We ran HSE06 on V2MoFe [Fm-3m] and found that its calculated electronic band gap is 0.00 eV. When the Ti-Ir-Co compound Ti₄Ir₂Co [R3̄m, No. 166] is calculated with TM, the electronic density of states near the Fermi level (within about 0.2 eV) is 0.767 states/eV per atom, the spin polarization ratio near the Fermi energy is 32.08 % and the largest atomic spin magnetic moment is 1.081 Bohr magnetons. We ran r2SCAN on ordered Cu₃Si₀.₅Ge₀.₅ [Pmm2, No. 25] (-1% axial strain in the [100] direction) and found that its longest center-to-vertex distance in the Si coordination polyhedron is 2.642 angstrom and its ⟨ε⊥⟩ is 0.355 %. When Be₂Mg₃Se₂Te₃ [R3m, No. 160] (-2% (0001) biaxial strain) is calculated with HSE06, the lattice strain Δd/d0 of the (0001) planes is 1.124 %. When rubidium zinc phosphide (RbZnP) [P6̄m2, No. 187] is calculated with optB88-vdW (remark: without LO-TO splitting), the top zone-centre optical mode is 323 cm⁻¹. We ran SevenNet-0 (machine-learned potential) on Ca₂ScSbO₆ [Fm3̄m, No. 225] (remark: without LO-TO splitting) and found that its top zone-centre optical mode is 834 cm⁻¹. When TiNi5 [Cmmm] is calculated with MEAM (force field), the minimum optical phonon frequency ω_min at the Γ point (imaginary modes negative) is 150.7 cm⁻¹. We ran LDA on manganese platinum oxide (MnPtO₃) [R3̄, No. 148] and found that its net magnetic moment μ is 0.00 μB per atom.